## La$_{3}$TaO$_{7}$ [P$\bar{1}$, triclinic], chlorine at the oxygen position ($\mathrm{Cl_{O}}$) (site 6 of 7), 1 in every 28 substituted
mTASK results
total spin magnetic moment of the cell: 1 μ_B
maximum spin magnetic moment on a single atom: 0.661 μ_B

## ZnInSn [F-43m], (110) surface, 13.9 Å film
DFT (r2SCAN) results
surface energy γ: 0.5 J/m^2

## orthorhombic LaYO$_{3}$ (001) [Pnma, orthorhombic], 5.8 Å thick film
WC results
ionization potential (IP): 5.0 eV

## InGa$_{4}$BAs$_{6}$ [Pm, monoclinic]
PBEsol0 results
median optical excitation energy: 5.401 eV

## FeRh$_{4}$ [I4/mmm, tetragonal], nickel at the iron position ($\mathrm{Ni_{Fe}}$), 1 in every 5 substituted
PET-OMat-S (machine-learned potential) results
remark: not the ground state
substitution energy: 0.0 eV

## Pd$_{3}$Au$_{4}$Cu (010) [C2/m, monoclinic], 8.0 Å thick film
hybrid DFT (HSE06) results
electronic DOS in a window of about ±0.2 eV centered on the Fermi energy: 0.199 states/eV per atom

## PuNiC$_{2}$ [Amm2, orthorhombic]
TM results
remark: doubtful: the average over energy may be far from the value at the Fermi level itself, and can even change the other way
electronic DOS in a window of about ±0.4 eV centered on the Fermi energy: 1.190 states/eV per atom

## Hf$_{2}$Si [I4/mcm, tetragonal], ruthenium at the hafnium position ($\mathrm{Ru_{Hf}}$), 1 in every 16 substituted
hybrid DFT (HSE06) results
substitution energy: 1.0 eV

## Ti$_{5}$Ge$_{3}$ [P6$_{3}$/mcm, hexagonal], silicon at the germanium position ($\mathrm{Si_{Ge}}$), 1 in every 12 substituted
hybrid DFT (HSE06) results
electronic DOS in a window of about ±0.4 eV centered on the Fermi energy: 0.431 states/eV per atom

## Ca$_{4}$LuB$_{3}$O$_{10}$ [Cm, monoclinic], germanium at the boron position ($\mathrm{Ge_{B}}$) (site 2 of 2), 1 in every 6 substituted
rev-vdW-DF2 results
remark: doubtful: it includes the strain energy of another functional's geometry
substitution energy: 5.1 eV

## InSb3S6 [P21/m], sheet, 1 layer
HISS+SOC results
calculated direct gap E$_{g}$,dir: 2.157 eV

## Ba$_{2}$Ti$_{13}$O$_{22}$ [Cmce, orthorhombic], fluorine at the oxygen position ($\mathrm{F_{O}}$) (site 5 of 7), 1 in every 44 substituted
hybrid DFT (HSE06) results
remark: doubtful: the cell isn't fully relaxed
calculated largest energy gap near the Fermi level: 0.274 eV
calculated electronic gap between occupied and empty levels: 0.000 eV

## Nb$_{2}$CN [P3m1, trigonal], tungsten at the niobium position ($\mathrm{W_{Nb}}$) (site 3 of 4), dopant: W, 6.25%
DFT-PBEsol results
electronic DOS in a window of about ±0.4 eV centered on the Fermi energy: 0.381 states/eV per atom

## Sn$_{7}$Ge$_{2}$Si$_{5}$ [R3m, rhombohedral], aluminum at the germanium position ($\mathrm{Al_{Ge}}$) (next to 1 Si and 3 Sn), 1 in every 6 substituted
GAM results
remark: doubtful: it includes the strain energy of another functional's geometry
substitution energy: 1.4 eV

## Zr$_{4}$SiC$_{2}$ [Cmcm, orthorhombic]
vdW-DF3-opt2 results
calculated E$_{gap}$: 0.0 eV

## L12 Ni$_{3}$Si, rhodium at the nickel position ($\mathrm{Rh_{Ni}}$), 1 in every 24 substituted
r2SCAN+rVV10 results
substitution energy: 0.2 eV